Simulation summary

PdPt5Ag2 (Immm), +0.8% uniaxial strain along [001] | PET-OMat-S (machine-learned potential) | total energy per atom referenced to zero strain 0.350 meV per atom | stress along the uniaxial loading direction (positive for tension) 0.882 GPa